formula; system; method; remark; initial-state As 3d BE shift vs. the perfect crystal (avg. of 2 atoms, 4.7 Å from defect center) [eV]
GaAs; complex formed by O replacing As and B replacing Ga, in the q = -1 charge state; r2SCAN meta-GGA; "such values missed their lab check; one k-point can split like atoms by about 0.3 eV"; -0.36